Computed values

Crystal  Symmetry  Case  Theory  Remark  Substitution energy [eV]
SnSSe  P6_3mc  P(Se) defect, 1 in every 8, with +0.75% equibiaxial strain parallel to (0001) in the ordered crystal's frame  r²SCAN+D3(BJ)  doubtful: it includes the strain energy of another functional's geometry  2.23
beta-Si3N4  P63/m  S substituting for N (site 2 of 2), 1 in 16  LAK  doubtful: it includes the strain energy of another functional's geometry  5.40
montroydite (HgO)  -  Br(O) defect, 1 out of 16  rVV10  -  1.12
Nb2LiNaO6  R3  Pb(Li) defect, 1 out of 4  DFT-PBEsol  doubtful  2.94
SnTaSe4  P2/m  In(Sn) defect, 1 out of 4  PET-OMat-S (machine-learned potential)  doubtful: it includes the strain energy of another functional's geometry  -0.03
Ta4CN  P-3m1  Zr(Ta) defect (next to 3 C), 1 out of 16  DFT-r2SCAN  doubtful: it includes the strain energy of another functional's geometry  -0.10
AlInPSb  Pmm2  Ge(P) defect, 1 out of 8  DFT-PBEsol  -  1.04
TeSe  P3221  Sb substituting for Se, under +1.6% of biaxial strain in the (0001) plane, 1 in 12  DFT (LDA)  -  0.08